{"formula": "cyclo[CH2CHCHCHCHCH]* → C6H6* + H* on Ru(10-11)", "xc": "rev-vdW-DF2", "remark": "the saddle is mainly another motion than the bond's breaking", "C-H separation at the saddle point for the dissociating bond [angstrom]": 1.16, "imaginary frequency of the transition state (magnitude, rigid slab) [cm^-1]": 205, "net QTAIM charge on the adsorbate in the transition state [e]": -0.54, "ZPE correction to the forward barrier [eV]": -0.07}